Calculated properties

dangling bond on a silicon atom with two Si and one O nearest neighbors, in the vicinity of the HfSiO4/Si(001) interface (0.6 Å into the Si from interface 2, the lower (001) face of Si against HfSiO4, total charge 0, reaction: Si-Cl + H2O → Si-OH + HCl) was studied in HSE06 (remark: one path at one site in one model; more than one step, with one saddle converged; not checked against measurements), where its energy of the transition state relative to the neutral passivated site alone and H2O in the gas equals 0.91 eV.
Within ωB97M-V on a saddle from the learned potential OrbMol-v2, the gas-phase ligand-exchange reaction Ga(C2H5)3 + Ga(CH3)3 → Ga(C2H5)2(CH3) + Ga(C2H5)(CH3)2 (remark: not checked against measurements; DFT didn't confirm this saddle) is found to have a transition-state electronic energy relative to the separated reactants (singlet path) of -45.5 kJ/mol.